Simulation summary

Calculations on Zn$_6$SeS$_5$ [P31m, #157] with r2SCAN meta-GGA yield a volume of 20.1 Å^3/atom. With DFT (PBEsol), we obtain for ZrNb2CN2 [I4/mmm] a ρλ perpendicular to the c-axis of 5.928 10⁻¹⁶ Ω m², a product of resistivity and electron mean free path along the c direction of 13.81 10⁻¹⁶ Ω m², a Hill-averaged Poisson ratio of 0.267, an isotropic aggregate V$_P$ of 8.062 km s⁻¹, an aggregate shear-wave velocity V$_S$ of 4.549 km s⁻¹ and a Debye temperature Θ$_D$ from the average sound velocity of 673.9 K.